DFT results

With r2SCAN on r2SCAN+rVV10 geometries, we obtain for an antipolar Pbca ZrO$_2$ (100) slab in vacuum (3 cation layers) (indices based on a 10.1 × 5.3 × 5.1 Å unit cell, bare surfaces) (remark: not checked against measurements) an energy of the crystal that it was cut from relative to the bulk monoclinic (P21/c) phase of 39.8 meV per cation.
With HSE06 on r2SCAN+rVV10 geometries, we obtain for a polar o-phase (Pca21) HfO$_2$ (001) film with 6 layers of metal ions and vacuum on both sides (polar axis c, with 2 × (O added as a peroxide) on each face per 26 Å² cell, faces named by its polarization as cut) (remark: not checked against measurements) an energy of the crystal that it was cut from relative to the bulk monoclinic (P21/c) phase of 72.4 meV per cation.